First-principles data

formula & symmetry & case & functional & result \\
\hline
Co4 Ni1 Y1 & P$\bar{6}$m2, hexagonal & +6.75% [11$\bar{2}$0]/[0001] shear strain & SevenNet-0 (machine-learned potential) & energy relative to the unstrained cell 10.76 meV/atom; shear stress 3.647 GPa \\
Al7 Co1 & Pmmm, orthorhombic & (001) in-plane biaxial strain of +1.5%, no out-of-plane cell relaxation & MEAM (force field) & energy relative to the unstrained cell 4.436 meV/atom; mean in-plane stress, positive in tension 2.998 GPa \\
Ge1 Sn7 & P$\bar{4}$3m, cubic & - & PW91 & computed band gap 0.00 eV \\
LaYO3 & R-3c & - & MS2 & computed band gap 4.73 eV \\